Calculated properties

amorphous-phase InGaZnO4, O atom (neighbours Ga at 1.87 Å (which has 4 O), Ga at 1.92 Å (4 O), In at 2.11 Å (5 O); 2.56 Å from the defect) at an O vacancy (charge +2; the missing O was bonded to 2 In and 2 Ga; nearest metals Ga at 2.2 Å, In at 2.3 Å, Ga at 2.3 Å, In at 2.7 Å and Zn at 3.0 Å) / HSE06 ΔSCF on r²SCAN geometries (remark: not checked against measurements; a learned potential made the glass; includes a lasting rearrangement of the glass; without the cell's charged background, about 0.2 eV higher per unit of positive charge) / ΔBE(O 1s) relative to the O mean in the defect-free film: 0.79 eV
c-In2O3, defect pair of an O vacancy and an O vacancy, charge +2, atom: O with 4 In at 2.14 to 2.24 Å, 2.7 Å from the defect / r²SCAN ΔSCF (remark: such values missed their lab check) / O 1s core-level binding energy shift from the defect-free crystal: 0.93 eV / initial-state contribution to the O 1s core-level shift relative to the perfect crystal: 1.11 eV / core-hole screening component of the oxygen 1s XPS chemical shift vs. the defect-free crystal: -0.18 eV
In-Ga-Zn oxide (amorphous, 1:3:6 metal atomic ratio), O atom (neighbours Ga at 1.86 Å (which has 4 O), Zn at 1.92 Å (3 O), Zn at 2.13 Å (4 O), In at 2.29 Å (6 O); 2.5 Å from the defect) at an O vacancy (charge +2; the missing O was bonded to 1 Ga and 3 Zn; nearest metals Zn at 2.2 Å, Ga at 2.5 Å, Zn at 2.6 Å, Zn at 2.7 Å and Zn at 3.4 Å) / HSE06 ΔSCF on r²SCAN geometries (remark: not checked against measurements; a learned potential made the glass; without the cell's charged background, about 0.2 eV higher per unit of positive charge) / ΔBE(O 1s) relative to the O mean in the defect-free film: 0.90 eV
SiO2/Si(001) (model 3), O atom (bonded to 2 Si at 1.63 to 1.65 Å with an angle of 135°; 2.7 Å from the defect's centre; 1.2 Å into the amorphous SiO2 from the interface) at a Si dangling bond (backed by three Si, a centre of the Pb family) with N in place of the Si (charge 0; 1.1 Å into the Si from the interface) in a stack / PBEsol ΔSCF on HSE06 geometries (remark: atoms' shifts narrowly missed their lab check; one small model of the interface) / ΔEB(O 1s) referenced to the average line position inside the a-SiO2 layer without the defect: -0.63 eV / initial-state part of ΔEB(O 1s) w.r.t. the mean EB of interior sites in amorphous SiO2 with the defect absent: 0.13 eV / core-hole relaxation contribution to the O 1s chemical shift vs. the defect-free a-SiO2 interior average: -0.76 eV
4H-SiC/SiO2 heterostructure formed on the polar faces (model no. 3), O atom (bonded to 2 Si at 1.57 to 1.58 Å with an angle of 156°; 3.8 Å from the defect's centre; 2.8 Å into the amorphous SiO2 from the interface at the Si face (0001) of 4H-SiC) at a Si dangling bond (backed by three C) with added F (charge 0; 0.1 Å into the amorphous SiO2 from the interface at the Si face (0001) of 4H-SiC) in a stack / r²SCAN ΔSCF on HSE06 geometries (remark: atoms' shifts narrowly missed their lab check; one small model of the interface) / ΔEB(O 1s) referenced to the average line position inside the a-SiO2 layer without the defect: -0.52 eV
bare RuAl(110), O atom (bonded to C, and to Al of the surface; accepting an H bond from O) of intact adsorbed acetylacetone (enol), coverage 1.00 per nm² / RPBE ΔSCF on r²SCAN+rVV10 geometries (remark: not checked against measurements) / core-level O 1s binding-energy shift (relative to O bonded to C in gaseous Hacac, after adding the adsorbate-free surface's work function): -1.62 eV
cubic Y2O3, Y-site Sb, charge -2, on the Y site with 6 O at 2.25 to 2.33 Å, atom: O with 3 Y at 2.12 to 2.22 Å, 3.4 Å from the defect / HSE06 ΔSCF on r²SCAN geometries (remark: such values missed their lab check) / O 1s core-level binding energy shift from the defect-free crystal: -1.37 eV
silanol-terminated SiO2 (α-cristobalite, (101) face) with 4.9 single ≡Si–OH sites per nm², O atom (in C2H6InO3; bonded to 2 O) of the adsorbed product of the step O-InMe2* + O3 → O-InMe(OOOMe)* (earlier: InMe3 binds at O-H and loses Me as CH4), areal coverage of 0.61 per square nanometer / HSE06 ΔSCF on r²SCAN+rVV10 geometries (remark: not checked against measurements; the product may have lower forms) / core-level O 1s binding-energy shift (relative to O bonded to 2 O in gaseous O3): -6.98 eV
a-SiO2 on a-InGaZnO4 (model 2), O atom (bonded to 2 Ga at 1.92 to 2.06 Å, 1 Zn at 1.98 Å and 1 In at 2.22 Å; 5.9 Å into the amorphous InGaZnO4 from the interface) in a stack / HSE06 ΔSCF (remark: atoms' shifts narrowly missed their lab check; one small model of the interface) / core-level shift (CLS) of O 1s from its mean binding energy at interior sites of the amorphous InGaZnO4: 0.33 eV
Al2O3 on InGaZn4O7 (both amorphous), O atom (bonded to 1 Ga at 1.88 Å, 2 Zn at 1.99 to 2.13 Å and 1 Al at 2.04 Å; 2.9 Å from the defect's centre; 2.1 Å into the amorphous InGaZn4O7 from the interface) at N on O's site with added H (charge 0; 1.7 Å into the amorphous InGaZn4O7 from the interface) in a stack / HSE06 ΔSCF (remark: atoms' shifts narrowly missed their lab check; one small model of the interface; a lower structure may be missing) / ΔEB(O 1s) referenced to the average line position inside the a-InGaZn4O7 layer without the defect: 0.80 eV
TiN(001)/amorphous Al2O3/TiN(001) with an excess of 5.2 O atoms nm⁻², added O atom (bonded to 4 Ti at 1.90 to 1.91 Å; 3.2 Å into the electrode from the electrode's outer plane) at interstitial O (3.2 Å into the electrode from the electrode's outer plane) in a stack / LAK ΔSCF on r²SCAN geometries (remark: atoms' shifts narrowly missed their lab check; one small model of the interface; the stack has a lower, rebuilt form; the shift's zero is unsure by a few tenths of an eV; includes this model's interface dipole) / ΔBE(O 1s) vs. the defect-free a-Al2O3 average at 3–5.5 Å from the metal: -0.52 eV
In-Ga-Zn oxide (amorphous, 4:2:3 metal atomic ratio), O atom (of those within 4 Å) whose 1s level changes most at interstitial H (charge -1) / HSE06 ΔSCF on r²SCAN geometries (remark: not checked against measurements; a learned potential made the glass; without the cell's charged background, about 0.2 eV higher per unit of positive charge; some sites include a lasting rearrangement of the glass; most sites probably have a lower form) / average O 1s chemical shift from the mean oxygen binding energy in the defect-free film (23 sites): -0.32 eV / O 1s core-level binding energy shift relative to the O average in the defect-free film (minimum over 23 sites): -0.97 eV / ΔBE(O 1s) relative to the O mean in the defect-free film (max of 23 sites): 0.60 eV
TiN(001)/m-HfO2(010)/TiN(001) stack, O atom (bonded to 3 Hf at 2.07 to 2.16 Å; 2.0 Å from the defect's centre; 3.6 Å into the monoclinic HfO2(010) from the electrode's outer plane) at an O vacancy (2.0 Å into the monoclinic HfO2(010) from the electrode's outer plane) in a stack / LAK ΔSCF on r²SCAN geometries (remark: atoms' shifts narrowly missed their lab check; one small model of the interface; the stack has a lower, rebuilt form) / O 1s core-level shift (CLS) referenced to the same atom in the defect-free cell: 0.67 eV
Si(100)-(2×1), with one H on each dimer atom, O atom (in CH3O2; bonded to C, and to Si of the surface) of reacted HCOOH (turned into CH3O2 (with H from the slab, on Si)), coverage 0.85 per nm² / PBEsol ΔSCF on r²SCAN+rVV10 geometries (remark: not checked against measurements; other products may be lower) / chemical shift ΔEb of the oxygen 1s binding energy relative to oxygen bonded to carbon in HCOOH vapour: -2.44 eV
HfO2/nitrided SiO2 on Si(001), O atom (bonded to 2 Si at 1.65 to 1.69 Å with an angle of 153°; 2.8 Å from the defect's centre; 1.0 Å into the amorphous SiO2 from the Si/SiO2 interface at the channel's upper face) at a Si dangling bond (backed by three Si) (charge +1; 1.3 Å into the Si from the Si/SiO2 interface at the channel's upper face) in a stack / HSE06 ΔSCF (remark: atoms' shifts narrowly missed their lab check; one small model of the interface) / O 1s binding energy shift with respect to the average peak position within the amorphous SiO2 on top of the channel without the defect: -0.27 eV
monoclinic HfO2, defect pair of an O vacancy and an O vacancy, charge -2, on the O site with 4 Hf at 2.14 to 2.25 Å, atom: O with 3 Hf at 2.00 to 2.33 Å, 4.0 Å from the defect / HSE06 ΔSCF on r²SCAN geometries (remark: such values missed their lab check; the ground state's spin is unsure) / O 1s core-level shift relative to the same site in the perfect crystal: -0.72 eV / O 1s XPS chemical shift vs. the mean of all oxygen sites in the defect-free crystal: -0.98 eV